Relaxed structures from a DFT study of these cases:
- a Ge dangling bond (backed by three Ge) with added OH near the interface of GeO2 on Ge(001)
- a Ge dangling bond (backed by three Ge) near the interface of GeO2 on Ge(001)

They can include metastable forms and reference structures, such as a clean host or a free molecule. Learned potentials proposed many of the starting structures, and made any amorphous part.

A periodic cell (Ge124H6O64), relaxed in r2SCAN:
194
Lattice="11.3532 0 0 0 11.3532 0 0.4811 -0.3806 28.5721" pbc="T T T"
O 4.994 4.826 0.1
H 4.335 9.27 0.054
O 5.767 0.582 0.597
O 3.155 2.813 0.815
O 8.567 8.213 0.785
H 11.136 5.412 1.008
Ge 7.206 1.364 1.314
Ge 2.02 7.429 1.288
Ge 9.748 9.46 1.309
Ge 1.962 1.637 1.437
Ge 4.272 4.018 1.504
Ge 10.174 4.346 1.53
Ge 3.854 9.155 1.482
Ge 7.444 7.095 1.658
Ge 8.591 11.174 2.645
Ge 2.933 5.619 2.74
Ge 0.184 8.386 2.655
Ge 3.046 11.165 2.701
Ge 0.171 2.733 2.751
Ge 5.909 2.783 2.827
Ge 5.724 8.337 2.852
Ge 8.736 5.581 3.026
Ge 10.062 1.244 4.084
Ge 1.515 9.865 4.146
Ge 4.485 1.241 4.15
Ge 1.545 4.179 4.186
Ge 7.178 9.839 4.163
Ge 7.254 4.155 4.317
Ge 4.387 6.889 4.271
Ge 10.211 7.031 4.264
Ge 3.014 2.705 5.525
Ge 8.7 2.669 5.598
Ge 2.952 8.402 5.575
Ge 8.668 8.439 5.563
Ge 0.103 11.237 5.587
Ge 5.846 11.232 5.649
Ge 5.803 5.528 5.71
Ge 0.194 5.562 5.678
Ge 1.563 1.313 6.961
Ge 7.281 1.279 7.05
Ge 10.098 4.117 7.026
Ge 7.265 7.007 7.006
Ge 4.394 9.801 7.01
Ge 10.058 9.823 7.038
Ge 4.388 4.077 7.06
Ge 1.6 6.979 7.068
Ge 0.177 2.711 8.436
Ge 5.835 2.673 8.448
Ge 8.661 5.557 8.403
Ge 5.835 8.399 8.435
Ge 11.486 8.382 8.438
Ge 2.967 11.238 8.388
Ge 3.001 5.537 8.477
Ge 8.673 11.229 8.492
Ge 4.378 1.271 9.845
Ge 7.26 4.129 9.813
Ge 1.577 9.806 9.815
Ge 10.127 1.294 9.877
Ge 1.571 4.115 9.895
Ge 4.446 6.961 9.866
Ge 10.062 6.955 9.856
Ge 7.229 9.81 9.894
Ge 8.697 2.756 11.237
Ge 3.005 8.408 11.237
Ge 5.76 -0.138 11.283
Ge 3.007 2.689 11.311
Ge 5.841 5.495 11.253
Ge 11.479 5.539 11.276
Ge 8.655 8.374 11.294
Ge 0.2 11.2 11.268
Ge 7.192 1.37 12.572
Ge 1.579 6.985 12.62
Ge 1.623 1.217 12.732
Ge 4.422 4.131 12.73
Ge 10.098 4.12 12.737
Ge 7.233 6.896 12.671
Ge 10.125 9.8 12.676
Ge 4.361 9.798 12.753
Ge 8.596 -0.072 13.89
Ge 11.539 2.628 14.089
Ge 5.867 2.723 14.148
Ge 2.946 5.57 14.068
Ge 8.685 5.579 14.143
Ge 5.732 8.248 14.057
Ge 0.239 8.378 14.107
Ge 3.003 -0.15 14.3
Ge 7.284 9.697 15.185
Ge 10.001 1.231 15.401
Ge 1.619 4.072 15.464
Ge 10.191 6.951 15.525
Ge 7.258 4.187 15.583
Ge 4.229 6.995 15.611
Ge 4.557 1.262 15.663
Ge 1.526 9.762 15.747
Ge 9.133 8.895 16.551
Ge 10.829 10.742 16.725
Ge 8.955 2.927 16.816
Ge 6.069 10.981 16.784
Ge 3.332 3.017 16.911
Ge 11.382 5.27 16.852
Ge 5.605 5.463 16.893
O 10.138 4.11 17.345
Ge 2.938 8.396 17.309
O 7.597 0.175 17.494
O 4.488 4.226 17.532
H 7.658 0.931 18.113
O 8.401 8.616 18.149
H 0.653 5.683 18.164
O 6.252 6.486 18.198
O 10.776 0.154 18.341
O 8.449 2.33 18.428
O 2.507 2.467 18.382
Ge 4.72 9.724 18.406
O 2.125 7.42 18.634
O 4.014 -0.221 19.231
O 10.699 7.421 19.418
O 6.715 4.041 19.63
Ge 9.196 8.317 19.669
O 5.531 8.797 19.691
O 1.08 9.721 19.666
Ge 6.325 7.241 19.778
Ge 0.971 7.985 19.84
Ge 8.23 3.194 19.922
Ge 11.041 10.766 19.89
Ge 2.586 2.97 20.049
O 3.804 4.193 20.301
O 9.619 4.171 20.261
O 1.086 3.763 20.425
O 7.942 7.417 20.474
O 9.673 9.812 20.464
Ge 5.443 4.479 20.774
Ge 3.987 0.264 20.898
O 11.478 0.7 20.948
O 5.553 6.207 20.981
O 2.845 1.569 21.055
O 8.021 2.044 21.217
O 5.602 0.781 21.331
Ge 10.974 3.936 21.343
O 1.283 7.615 21.523
O 3.534 10.247 21.869
Ge 6.542 1.993 22.155
O 5.823 3.593 22.237
O 10.966 5.423 22.205
Ge 11.225 1.083 22.629
O 10.68 2.737 22.566
O 5.729 8.464 22.605
Ge 0.471 6.771 22.838
O 10.036 -0.012 23.231
Ge 4.444 9.539 23.174
O 3.388 2.824 23.599
O 1.272 0.964 23.673
O 7.735 6.47 23.733
O 10.48 7.598 23.653
O 6.966 1.584 23.78
Ge 6.148 7.231 23.805
O 1.743 6.297 23.945
H 3.907 3.531 24.001
O 4.706 6.195 23.997
O 3.249 8.675 24.109
O 5.025 10.881 24.134
Ge 2.082 2.22 24.583
Ge 9.268 6.763 24.641
Ge 3.226 6.995 24.589
O 7.918 10.395 24.637
Ge 6.557 0.14 24.666
Ge 9.527 -0.254 24.894
O 0.971 3.535 24.865
O 10.049 5.275 25.14
O 6.054 8.286 25.214
O 10.479 9.806 25.557
H 9.529 1.008 25.73
O 2.784 1.503 26.014
Ge 11.252 4.319 25.983
O 8.76 7.664 26.069
O 6.408 0.695 26.318
O 3.119 6.782 26.323
O 1.704 10.161 26.485
Ge 7.114 8.036 26.569
O 10.392 3.017 26.798
O 11.79 7.719 26.903
Ge 11.516 9.441 26.886
Ge 2.648 0.138 27.078
O 0.91 5.101 27.191
O 6.405 6.614 27.287
Ge 1.741 6.646 27.43
O 6.926 9.475 27.547
O 4.192 10.761 27.464
O 8.108 4.339 27.645
Ge 5.93 10.942 27.573
Ge 9.351 3.22 28.209
Ge 6.944 5.402 28.438
O 10.797 9.909 28.416
O 1.768 0.64 28.503
O 8.602 1.642 28.512

A periodic cell (Ge124H6O64), relaxed in r2SCAN:
194
Lattice="11.3532 0 0 0 11.3532 0 0.4811 -0.3806 28.5721" pbc="T T T"
O 5.006 4.842 0.116
H 4.348 9.299 0.062
O 5.788 0.59 0.577
O 3.16 2.84 0.827
O 8.577 8.241 0.793
H 11.144 5.441 1.023
Ge 7.21 1.379 1.315
Ge 2.032 7.446 1.292
Ge 9.761 9.484 1.317
Ge 1.97 1.661 1.446
Ge 4.28 4.04 1.519
Ge 10.182 4.372 1.536
Ge 3.863 9.181 1.489
Ge 7.452 7.124 1.665
Ge 0.195 8.408 2.66
Ge 3.054 11.19 2.71
Ge 8.602 11.2 2.652
Ge 0.181 2.762 2.761
Ge 5.917 2.8 2.834
Ge 2.944 5.646 2.753
Ge 5.734 8.368 2.861
Ge 8.744 5.609 3.032
Ge 10.069 1.275 4.091
Ge 4.49 1.268 4.162
Ge 1.552 4.21 4.199
Ge 1.522 9.892 4.152
Ge 7.187 9.873 4.176
Ge 7.26 4.181 4.32
Ge 4.396 6.92 4.281
Ge 10.218 7.06 4.272
Ge 3.023 2.738 5.537
Ge 8.709 2.702 5.604
Ge 2.96 8.435 5.584
Ge 8.679 8.471 5.574
Ge 0.112 11.268 5.593
Ge 0.203 5.597 5.69
Ge 5.814 5.558 5.716
Ge 5.854 11.269 5.664
Ge 1.57 1.346 6.971
Ge 10.103 4.152 7.034
Ge 7.272 7.04 7.014
Ge 4.4 9.834 7.02
Ge 10.068 9.86 7.05
Ge 7.287 1.324 7.063
Ge 4.397 4.115 7.072
Ge 1.608 7.018 7.08
Ge 2.977 -0.079 8.399
Ge 0.182 2.747 8.441
Ge 8.67 5.596 8.413
Ge 5.841 8.432 8.443
Ge 8.678 -0.085 8.498
Ge 5.849 2.727 8.469
Ge 3.011 5.577 8.488
Ge 0.145 8.425 8.454
Ge 4.394 1.31 9.849
Ge 7.264 4.195 9.844
Ge 1.589 9.851 9.836
Ge 10.127 1.338 9.883
Ge 1.577 4.153 9.897
Ge 4.452 7.003 9.884
Ge 10.071 6.995 9.865
Ge 7.236 9.847 9.897
Ge 8.702 2.805 11.249
Ge 0.195 -0.107 11.275
Ge 5.773 -0.101 11.29
Ge 3.019 2.73 11.303
Ge 5.852 5.569 11.301
Ge 11.492 5.582 11.282
Ge 8.658 8.412 11.299
Ge 3.021 8.453 11.261
Ge 7.198 1.413 12.578
Ge 1.588 7.025 12.634
Ge 1.629 1.267 12.719
Ge 4.424 4.166 12.732
Ge 10.1 4.178 12.745
Ge 7.233 6.997 12.735
Ge 10.122 9.833 12.677
Ge 4.38 9.849 12.777
Ge 8.623 -0.013 13.891
Ge 5.845 2.736 14.149
Ge 11.576 2.703 14.076
Ge 2.966 5.614 14.074
Ge 11.581 8.413 14.109
Ge 8.682 5.628 14.162
Ge 5.778 8.393 14.167
Ge 2.991 -0.106 14.284
Ge 7.334 9.881 15.336
Ge 10.077 1.262 15.366
Ge 1.636 4.13 15.484
Ge 7.248 4.198 15.559
Ge 4.258 7.024 15.62
Ge 10.196 6.992 15.55
Ge 4.525 1.275 15.666
Ge 1.544 9.778 15.73
Ge 9.179 8.951 16.585
Ge 8.972 2.938 16.736
Ge 10.888 10.783 16.738
Ge 3.331 3.041 16.917
Ge 11.377 5.3 16.873
Ge 5.627 5.474 16.894
Ge 5.954 11.05 16.95
O 10.094 4.158 17.291
Ge 2.88 8.343 17.291
O 4.487 4.257 17.526
H 7.471 1.02 18.232
H 0.599 5.636 18.226
O 6.353 6.443 18.2
O 8.401 8.77 18.178
O 8.548 2.218 18.318
O 10.804 0.174 18.363
O 6.706 0.421 18.368
O 2.504 2.474 18.38
Ge 4.603 9.645 18.405
O 2.044 7.362 18.591
O 3.873 11.023 19.248
O 10.639 7.439 19.399
O 6.77 3.93 19.545
O 1.077 9.687 19.638
Ge 9.174 8.383 19.691
O 5.426 8.707 19.675
Ge 8.273 3.057 19.831
Ge 6.323 7.213 19.777
Ge 0.926 7.955 19.818
Ge 11.076 10.769 19.906
Ge 2.623 2.951 20.056
O 9.659 4.034 20.197
O 3.859 4.162 20.264
O 1.142 3.755 20.484
O 7.919 7.484 20.485
O 9.706 9.842 20.512
Ge 5.517 4.387 20.709
Ge 3.978 0.197 20.897
O 11.556 0.68 20.973
O 5.641 6.109 20.969
O 2.91 1.562 21.065
O 8.05 1.892 21.11
Ge 10.982 3.885 21.33
O 5.607 0.614 21.37
O 1.248 7.573 21.494
O 3.483 10.219 21.905
Ge 6.587 1.862 22.076
O 5.884 3.469 22.151
O 10.911 5.397 22.153
Ge 11.255 1.062 22.649
O 10.68 2.705 22.572
O 5.684 8.412 22.588
Ge 0.434 6.728 22.809
O 10.073 -0.048 23.236
Ge 4.42 9.502 23.184
O 3.395 2.855 23.607
O 10.451 7.568 23.622
O 1.299 0.97 23.697
O 7.025 1.494 23.709
O 7.711 6.43 23.72
Ge 6.121 7.184 23.788
O 1.711 6.261 23.916
H 3.918 3.558 24.011
O 4.681 6.145 23.984
O 3.229 8.633 24.122
O 5.028 10.823 24.16
Ge 6.574 0.091 24.638
Ge 2.1 2.24 24.595
Ge 9.244 6.739 24.621
Ge 3.197 6.947 24.571
O 7.934 10.339 24.633
Ge 9.534 -0.29 24.89
O 0.972 3.542 24.872
O 10.044 5.261 25.124
O 6.034 8.247 25.192
O 10.489 9.779 25.566
H 9.517 0.976 25.721
O 2.802 1.535 26.031
Ge 11.244 4.319 25.984
O 8.744 7.643 26.049
O 6.432 0.687 26.28
O 3.101 6.721 26.305
Ge 7.101 8.03 26.545
O 1.711 10.192 26.485
O 10.385 3.017 26.8
O 0.459 7.733 26.922
Ge 11.535 9.452 26.896
Ge 2.66 0.163 27.084
O 0.876 5.106 27.209
O 6.395 6.625 27.299
Ge 1.743 6.634 27.436
O 6.918 9.475 27.516
O 4.204 10.787 27.468
Ge 5.944 10.956 27.55
O 8.119 4.364 27.657
Ge 9.358 3.239 28.216
Ge 6.951 5.423 28.449
O 10.815 9.93 28.424
O 1.78 0.658 28.514
O 8.609 1.664 28.521

A periodic cell (Ge124H6O64), relaxed in HSE06:
194
Lattice="11.3532 0 0 0 11.3532 0 0.4811 -0.3806 28.5721" pbc="T T T"
O 5.001 4.853 0.148
H 4.319 9.314 0.073
O 5.804 0.563 0.567
O 8.578 8.245 0.821
O 3.154 2.837 0.859
H 11.156 5.438 1.035
Ge 7.202 1.359 1.324
Ge 2.026 7.432 1.3
Ge 9.764 9.481 1.335
Ge 1.966 1.657 1.458
Ge 4.274 4.036 1.534
Ge 10.185 4.372 1.542
Ge 3.852 9.175 1.505
Ge 7.452 7.121 1.666
Ge 0.191 8.396 2.67
Ge 3.042 11.183 2.724
Ge 8.597 11.193 2.667
Ge 0.174 2.755 2.766
Ge 5.908 2.784 2.839
Ge 2.938 5.64 2.765
Ge 5.73 8.359 2.866
Ge 8.738 5.601 3.035
Ge 10.065 1.268 4.097
Ge 4.482 1.259 4.17
Ge 1.545 4.201 4.204
Ge 1.514 9.88 4.16
Ge 7.18 9.863 4.182
Ge 7.254 4.169 4.319
Ge 4.391 6.914 4.287
Ge 10.212 7.05 4.277
Ge 3.016 2.73 5.539
Ge 8.704 2.694 5.605
Ge 2.955 8.428 5.586
Ge 8.672 8.463 5.575
Ge 0.104 11.259 5.597
Ge 5.808 5.547 5.715
Ge 0.196 5.588 5.694
Ge 5.848 11.26 5.669
Ge 1.564 1.337 6.969
Ge 10.096 4.143 7.034
Ge 7.267 7.03 7.011
Ge 4.393 9.825 7.021
Ge 7.282 1.317 7.062
Ge 4.39 4.106 7.07
Ge 1.602 7.01 7.08
Ge 10.059 9.851 7.05
Ge 2.97 -0.086 8.396
Ge 0.176 2.737 8.438
Ge 8.664 5.589 8.411
Ge 5.836 8.422 8.439
Ge 8.671 -0.093 8.496
Ge 5.843 2.718 8.466
Ge 3.005 5.568 8.485
Ge 11.491 8.416 8.45
Ge 4.387 1.302 9.844
Ge 7.258 4.187 9.838
Ge 1.581 9.842 9.83
Ge 10.121 1.329 9.878
Ge 1.571 4.144 9.891
Ge 4.447 6.994 9.877
Ge 10.065 6.987 9.861
Ge 7.229 9.838 9.892
Ge 8.698 2.797 11.24
Ge 3.017 8.445 11.25
Ge 5.766 -0.111 11.281
Ge 11.542 -0.116 11.268
Ge 3.012 2.722 11.297
Ge 5.845 5.56 11.292
Ge 11.487 5.573 11.274
Ge 8.652 8.406 11.293
Ge 7.194 1.404 12.564
Ge 1.585 7.017 12.62
Ge 1.623 1.256 12.71
Ge 4.418 4.158 12.724
Ge 10.096 4.169 12.734
Ge 7.225 6.989 12.722
Ge 10.116 9.827 12.671
Ge 4.373 9.84 12.766
Ge 8.617 -0.018 13.883
Ge 5.841 2.725 14.131
Ge 11.57 2.695 14.064
Ge 2.961 5.609 14.064
Ge 8.675 5.619 14.143
Ge 11.579 8.406 14.091
Ge 5.771 8.383 14.152
Ge 2.983 -0.117 14.271
Ge 7.321 9.875 15.32
Ge 10.068 1.262 15.357
Ge 1.628 4.123 15.47
Ge 7.241 4.189 15.537
Ge 10.19 6.986 15.522
Ge 4.516 1.268 15.644
Ge 4.252 7.021 15.607
Ge 1.536 9.769 15.713
Ge 9.177 8.946 16.556
Ge 8.963 2.938 16.728
Ge 10.884 10.778 16.719
Ge 11.365 5.297 16.849
Ge 3.326 3.032 16.894
Ge 5.623 5.463 16.87
Ge 5.938 11.045 16.93
O 10.079 4.165 17.262
Ge 2.874 8.339 17.274
O 4.489 4.241 17.482
O 8.42 8.746 18.149
H 7.456 1.027 18.203
H 0.597 5.644 18.194
O 6.361 6.41 18.176
O 6.709 0.411 18.332
O 8.53 2.226 18.305
O 10.82 0.147 18.35
O 2.523 2.457 18.361
Ge 4.595 9.642 18.393
O 2.035 7.354 18.561
O 3.879 10.999 19.265
O 10.638 7.423 19.386
O 6.776 3.926 19.552
O 5.431 8.677 19.622
O 1.07 9.654 19.619
Ge 6.326 7.192 19.741
Ge 9.175 8.365 19.665
Ge 8.271 3.05 19.824
Ge 0.923 7.929 19.796
Ge 11.085 10.744 19.89
Ge 2.63 2.936 20.032
O 9.665 4.007 20.192
O 3.867 4.14 20.236
O 7.915 7.471 20.445
O 1.14 3.719 20.45
O 9.709 9.822 20.476
Ge 5.513 4.382 20.695
Ge 3.988 0.189 20.902
O 5.633 6.102 20.93
O 11.588 0.623 20.975
O 2.931 1.56 21.047
O 8.039 1.898 21.106
Ge 10.993 3.857 21.311
O 5.606 0.626 21.37
O 1.229 7.544 21.468
O 3.505 10.223 21.924
Ge 6.584 1.87 22.074
O 5.879 3.47 22.135
O 10.946 5.353 22.153
O 10.702 2.664 22.535
Ge 11.295 1.035 22.64
O 5.676 8.392 22.591
Ge 0.434 6.708 22.793
Ge 4.434 9.493 23.195
O 10.14 -0.082 23.253
O 3.402 2.893 23.643
O 10.443 7.523 23.606
O 1.338 0.989 23.682
O 7.01 1.509 23.708
O 7.702 6.408 23.71
Ge 6.115 7.161 23.777
O 1.718 6.274 23.895
O 4.674 6.136 23.985
H 3.922 3.59 24.052
O 3.252 8.623 24.136
O 5.062 10.804 24.16
Ge 6.589 0.104 24.637
Ge 2.109 2.252 24.605
Ge 9.232 6.709 24.605
Ge 3.196 6.939 24.569
O 7.952 10.368 24.615
Ge 9.557 -0.296 24.889
O 0.959 3.523 24.896
O 10.032 5.246 25.132
O 6.041 8.217 25.178
O 10.462 9.773 25.62
H 9.549 0.985 25.699
O 2.799 1.542 26.04
Ge 11.229 4.307 25.993
O 8.726 7.617 26.022
O 6.439 0.672 26.283
O 3.083 6.698 26.296
Ge 7.095 8.009 26.532
O 1.689 10.23 26.481
O 10.372 3.017 26.816
Ge 11.542 9.462 26.921
O 0.489 7.754 26.962
Ge 2.664 0.172 27.088
O 0.851 5.115 27.207
O 6.403 6.611 27.3
Ge 1.743 6.621 27.442
O 6.893 9.454 27.49
O 4.206 10.792 27.456
Ge 5.943 10.942 27.544
O 8.102 4.337 27.693
Ge 9.353 3.227 28.232
O 1.798 0.658 28.522
Ge 6.945 5.417 28.454
O 10.842 9.924 28.457
O 8.625 1.656 28.562
